Q: What does r2SCAN+rVV10 give for a-In₆Ge₄₆Se₄₈ (at.%) (remark: a learned potential made the glass; this method failed its lab check; its conductivities tend to be low)?
A: The κ_AF(600 K) is 0.219 W m⁻¹ K⁻¹.

Q: What does r2SCAN+rVV10 give for a-Si₁₁As₆Se₈₃ (at.%) (remark: a learned potential made the glass; this method failed its lab check; its conductivities tend to be low)?
A: The κ_AF(600 K) is 0.131 W m⁻¹ K⁻¹.

Task: estimate the r2SCAN+rVV10 result for a-Ta₂O₅–Bi₂O₃–GeO₂ (47.6 mol% Ta₂O₅, 42.9 mol% Bi₂O₃, 9.5 mol% GeO₂) (remark: a learned potential made the glass; this method failed its lab check; its conductivities tend to be low).
Answer: κ_AF(100 K) 0.300 W m⁻¹ K⁻¹, κ_AF(150 K) 0.399 W m⁻¹ K⁻¹, κ_AF(200 K) 0.473 W m⁻¹ K⁻¹, κ_AF(250 K) 0.527 W m⁻¹ K⁻¹, κ_AF(400 K) 0.616 W m⁻¹ K⁻¹ and κ_AF(500 K) 0.644 W m⁻¹ K⁻¹

Q: What does r2SCAN+rVV10 give for a-HfO₂–La₂O₃–Al₂O₃ (74.2 mol% HfO₂, 15.1 mol% La₂O₃, 10.7 mol% Al₂O₃) (remark: a learned potential made the glass; this method failed its lab check; its conductivities tend to be low)?
A: The κ_AF(100 K) is 0.393 W m⁻¹ K⁻¹, the κ_AF(150 K) is 0.538 W m⁻¹ K⁻¹, the κ_AF(200 K) is 0.647 W m⁻¹ K⁻¹, the κ_AF(250 K) is 0.726 W m⁻¹ K⁻¹, the κ_AF(400 K) is 0.853 W m⁻¹ K⁻¹ and the κ_AF(500 K) is 0.892 W m⁻¹ K⁻¹.

Q: What does r2SCAN+rVV10 give for a-In₂O₃–SnO₂–Ga₂O₃–ZnO (21.2 mol% In₂O₃, 37 mol% SnO₂, 15.8 mol% Ga₂O₃, 26 mol% ZnO) (remark: a learned potential made the glass; this method failed its lab check; its conductivities tend to be low)?
A: The κ_AF(100 K) is 0.451 W m⁻¹ K⁻¹, the κ_AF(150 K) is 0.594 W m⁻¹ K⁻¹, the κ_AF(200 K) is 0.692 W m⁻¹ K⁻¹, the κ_AF(250 K) is 0.759 W m⁻¹ K⁻¹, the κ_AF(400 K) is 0.864 W m⁻¹ K⁻¹ and the κ_AF(500 K) is 0.895 W m⁻¹ K⁻¹.

Q: What does r2SCAN+rVV10 give for a-ZnO–MgO–Ga₂O₃ (83.8 mol% ZnO, 11.5 mol% MgO, 4.7 mol% Ga₂O₃) (remark: a learned potential made the glass; this method failed its lab check; its conductivities tend to be low)?
A: The κ_AF(100 K) is 0.464 W m⁻¹ K⁻¹, the κ_AF(150 K) is 0.592 W m⁻¹ K⁻¹, the κ_AF(200 K) is 0.677 W m⁻¹ K⁻¹, the κ_AF(250 K) is 0.735 W m⁻¹ K⁻¹, the κ_AF(400 K) is 0.821 W m⁻¹ K⁻¹ and the κ_AF(500 K) is 0.847 W m⁻¹ K⁻¹.

Q: What does r2SCAN+rVV10 give for amorphous Si61P25Al14 oxide (remark: a learned potential made the glass; the cells have voids; this method failed its lab check; its conductivities tend to be low)?
A: The κ_AF(100 K) is 0.425 W m⁻¹ K⁻¹, the κ_AF(150 K) is 0.587 W m⁻¹ K⁻¹, the κ_AF(200 K) is 0.701 W m⁻¹ K⁻¹, the κ_AF(250 K) is 0.784 W m⁻¹ K⁻¹, the κ_AF(400 K) is 0.934 W m⁻¹ K⁻¹ and the κ_AF(500 K) is 0.989 W m⁻¹ K⁻¹.

Task: estimate the r2SCAN+rVV10 result for a-C₅₁Si₃₁N₁₈ (ρ = 2.903 g/cm³) (remark: a learned potential made the glass; this method failed its lab check; its conductivities tend to be low).
Answer: κ_AF(600 K) 1.75 W m⁻¹ K⁻¹